With r2SCAN + SOC, we obtain for Co2TaY [P4/mmm] a magnetocrystalline anisotropy K of 1.12 MJ/m³ and a magnetocrystalline anisotropy (MCA) of 0.23 meV per magnetic atom. With r²SCAN, we obtain for As2PdZr6 [P-62m] a Zr 4d partial density of states at the Fermi level per eV per Zr atom of 0.91, a Pd 4d partial density of states at the Fermi level per eV per Pd atom of 0.18, an As 4s partial density of states at the Fermi level per eV per As atom of 0.010 and an As 4p partial density of states at the Fermi level per eV per As atom of 0.090. With r²SCAN, we obtain for AcN4SrTc [P21/m] an energy above the hull (EAH) of 0.0 meV/atom, an E_coh of 5.31 eV/atom, a mass density of 6.15 g/cm³ and a ΔEf with SOC of -0.922 eV/atom. With r²SCAN, we obtain for AgRuSc2 [Fm-3m] a Sc 3d partial density of states at the Fermi level per eV per Sc atom of 0.56, a Ru 4d partial density of states at the Fermi level per eV per Ru atom of 0.35 and an Ag 4d partial density of states at the Fermi level per eV per Ag atom of 0.082. Calculations on BiCe3Cl4O4 [Pmm2] with r2SCAN+U yield a depth of the opposite-spin VBM below the overall VBM of 2.39 eV and an E_CBM(opposite spin) − E_CBM of 0.41 eV. Calculations on In5Mg4Zn2 [P2/m] with r²SCAN yield a real part of the relative permittivity at 633 nm of -33 and an ε″(633 nm) of 15. With r²SCAN, we obtain for YPt3Ga2 [P63/mmc] a DOS(EF) (with SOC) of 0.33 per eV per atom. Calculations on CaPd4 [I4/m] with r²SCAN yield an unscreened Drude plasma energy of 2.97 eV, a lowest principal unscreened plasma frequency of 2.89 eV, a lowest plasmon energy ħω_pl of 9.04 eV, a localised surface plasmon Q factor (−ε1/ε2) for 633 nm light of 0.11, a total solar absorptance of an opaque surface of 42 % and a T_lum (film thickness 10 nm) of 24 %. With r2SCAN+rVV10, we obtain for AmI4 [P-1] a saturation magnetization of 0.34 T and a spin polarization of the density of states at the Fermi level of 100 %. Calculations on FeV3 [P4/mmm] with r²SCAN yield a C_abs/V of a small sphere in water (400–700 nm) of 11 μm²/μm³ and a C_abs/V of a small sphere in water (700–1350 nm) of 3.8 μm²/μm³. Calculations on TiFeRhAl [F-43m] with r2SCAN shifted to the HSE06 gap yield a direct-transition absorption coefficient α(589 nm) of 48 per μm and a photovoltaic efficiency limit of a 0.5 μm film from direct optical transitions of 32.9 %. Calculations on 121Sb Mössbauer spectroscopy of Co3GeSb5 [P2/m] with r²SCAN yield a mean IS (vs. InSb) of -0.40 mm/s.